magnesium lead tin sulfide (MgPb2Sn2S5) (R3m) by MACE-MPA-0 (machine-learned potential) → formation enthalpy -0.62 eV/atom
ordered Sn0.125Ge0.875Se (Cm) by TASK → electron band mass 0.26 m₀
lithium iron oxide (LiFeO3) (Pnna), (100) slab, 7.1 Å thick by PBEsol+DMFT (remark: not the ground state) → computed bandgap 0.91 eV
ordered Ta1.5Nb2.5W3 (Amm2) by PET-MAD-S 1.6 (machine-learned potential) → bulk elastic modulus 161 GPa
indium gallium arsenide (InGa6As7) (I-4m2), Sb_As defect (site 4 of 4), site fraction 1/35 by DD-RSH-CAM → computed largest energy gap near the Fermi level 1.112 eV, computed occupied-unoccupied gap 1.112 eV
CuInGeSe4 (C2) by HSE06 → lattice constant a 8.272 Å, cell parameter along the b axis 10.64 Å, cell length c 5.853 Å, density 5.168 g/cm3, mean nearest-neighbor separation 2.414 Å, mean bond length at the Ge site for 4-fold coordination 2.369 Å
intermetallic CoCuSn4, (11-20) thin film, film thickness ~9 Å, {110}-oriented with respect to the parent cubic axes by PBEsol (remark: doubtful) → D(E) averaged from about 0.2 eV below to about 0.2 eV above E_F 0.416 states/eV per atom
ordered Cd0.2Zn0.8Te(010) surface (Cm), 4.3 Å thick by PBEsol → electron affinity (EA) 3.06 eV